DFT results

* rhombohedral Gd3 O6 Y1 (R-3), at T = 300 K: r2SCAN meta-GGA wavenumber below which modes carry 50% of the heat in a polycrystal with 100 nm grains 70 cm^-1, wavenumber below which modes carry 90% of the heat in a polycrystal with 100 nm grains 149 cm^-1